At the HSE06 on r2SCAN geometries level, a Zn atom (bonded to 4 O; to 5 O without the defect; 3.49 Å from the defect) at interstitial H (charge -1; as a hydroxyl; nearest metals Ga at 2.4 Å, In at 2.6 Å, In at 2.6 Å, Zn at 3.0 Å and Ga at 3.2 Å) in amorphous InGaZnO4 generated with a cooling rate of 270 K/ps (remark: such values missed their lab check; a learned potential made the glass; it may ionize in a larger cell; metals trap two of the electrons, and in HSE06 such forms are almost never as stable as charge +1; includes a lasting rearrangement of the glass) shows a nuclear quadrupole coupling constant C_Q of ⁶⁷Zn of 35.4 MHz.

At the r²SCAN level, a Zn atom (bonded to 4 O; 3.25 Å from the defect) at interstitial H (charge -1; as a hydroxyl; nearest metals Zn at 2.5 Å, Zn at 2.7 Å, Zn at 2.8 Å, Ga at 2.9 Å and Ga at 3.0 Å) in Ga-Zn-O in the amorphous phase (Ga:Zn at. ratio 1:2) (remark: such values missed their lab check; a learned potential made the glass; it may ionize in a larger cell; metals trap two of the electrons, and in HSE06 such forms are almost never as stable as charge +1) shows a nuclear quadrupole coupling constant C_Q of ⁶⁷Zn of -21.0 MHz and a η (EFG) of 0.88.

At the HSE06 on r2SCAN geometries level, a Zn atom (bonded to 5 O; 2.58 Å from the defect) at interstitial H (charge -1; as H on metal; nearest metals Zn at 1.7 Å, In at 1.8 Å, Zn at 2.6 Å, Zn at 3.1 Å and Ga at 3.2 Å) in amorphous In-Ga-Zn oxide (In:Ga:Zn = 5:1:3) (remark: such values missed their lab check; a learned potential made the glass; usually not the lowest form at this charge) shows a nuclear quadrupole coupling constant C_Q of ⁶⁷Zn of 19.7 MHz.

At the LAK on r2SCAN geometries level, a Zn atom (bonded to 4 O; 1.87 Å from the defect) at an O vacancy (charge +2; the missing O was bonded to 3 In and 1 Zn; nearest metals Zn at 1.9 Å, In at 2.1 Å, In at 2.4 Å, In at 2.9 Å and In at 3.3 Å) in amorphous In-Zn oxide (In:Zn = 2:1) (remark: such values missed their lab check; a learned potential made the glass; includes a lasting rearrangement of the glass) shows a nuclear quadrupole coupling constant C_Q of ⁶⁷Zn of -11.5 MHz.